DFT results

## wolframite nickel tungstate, Al on the W site, doped with 25% aluminum
PBEsol results
remark: not the ground state
total spin moment ms of the cell: 5 μB
largest local magnetic moment (spin contribution): 1.336 μB